Cd3Hg2ZnTe6 (Cm) (+3% equibiaxial strain in (001), other strain components zero) was studied in r2SCAN (remark: doubtful), where its strain energy equals 16.27 meV per atom.
PdCoNiAuIn6 (Pm) (under biaxial strain of +3% in the (001) plane) was studied in PET-OMat-S (machine-learned potential), where its strain energy equals 14.25 meV per atom and its ⟨σ∥⟩ (tension positive) equals 3.605 GPa.
Mg3Y4Ag (P4/mmm) (under biaxial strain of -1% in the (110) plane) was studied in PET-OMat-S (machine-learned potential), where its strain energy equals 1.582 meV per atom and its ⟨σ∥⟩ (tension positive) equals -0.976 GPa.
Within PBEsol, Ag2VPO6 (C2/m) (under biaxial strain of -1% in the (100) plane) is found to have a strain energy of 1.647 meV per atom and a ⟨σ∥⟩ (tension positive) of -1.933 GPa.
Ag2ZnSnS3Te (Cm) (applied [100]–[010] shear of +4.5%) was studied in PBEsol, where its strain energy equals 1.319 meV per atom and its shear stress equals 0.391 GPa.
Within PET-OMat-S (machine-learned potential), ZrTi2NiSi4 (Pm) (-1.2% biaxial strain in the (001) plane) is found to have a strain energy of 2.360 meV per atom and a ⟨σ∥⟩ (tension positive) of -2.153 GPa.
In2Ga3P4As (Cm) (uniaxially strained by -2% along [100]) was studied in MACE-MPA-0 (machine-learned potential), where its strain energy equals 3.200 meV per atom and its σ_uniaxial (tensile > 0) equals -2.169 GPa.
Within SevenNet-0+D3(BJ) (machine-learned potential), RbPbCl3 (R-3) (+1.6% biaxial strain in the (11-20) plane) is found to have a strain energy of 0.404 meV per atom and a ⟨σ∥⟩ (tension positive) of 0.141 GPa.
Sn9Ge3Si8 (C2) (uniaxial [001] strain of +2%, laterally clamped) was studied in BEEF-vdW, where its strain energy equals 2.775 meV per atom and its σ_uniaxial (tensile > 0) equals 1.651 GPa.
Within PET-OMat-S (machine-learned potential), wolframite InTaO4 (P2/c) (-1% biaxial strain in the (001) plane) is found to have a strain energy of 2.068 meV per atom and a ⟨σ∥⟩ (tension positive) of -2.684 GPa.
C2H6N10O2 (P-1) (under biaxial strain of -1% in the (001) plane) was studied in r2SCAN+D4, where its strain energy equals 0.365 meV per atom and its ⟨σ∥⟩ (tension positive) equals -0.685 GPa.
Within r2SCAN+D3(BJ), In5GaSe6 (Cm) (under biaxial strain of +1% in the (001) plane) is found to have a strain energy of 1.530 meV per atom and a ⟨σ∥⟩ (tension positive) of 0.865 GPa.
In3GaPAs3 (P3m1) (under biaxial strain of +0.75% in the (0001) plane) was studied in PBEsol, where its strain energy equals 1.115 meV per atom and its ⟨σ∥⟩ (tension positive) equals 0.943 GPa.
Within r2SCAN+rVV10, C5H8F4N2O (C2/c) (+1.5% equibiaxial strain in (001), other strain components zero) is found to have a strain energy of 0.424 meV per atom and a ⟨σ∥⟩ (tension positive) of 0.454 GPa.
Within MACE-MPA-0 (machine-learned potential), YSc2AlN4 (C2/m) (+2% equibiaxial strain in (010), other strain components zero) is found to have a strain energy of 12.40 meV per atom and a ⟨σ∥⟩ (tension positive) of 8.156 GPa.
Hf2Ir2Co2InGa (P-4m2) (+2% equibiaxial strain in (001), other strain components zero) was studied in r2SCAN (remark: doubtful), where its strain energy equals 16.11 meV per atom.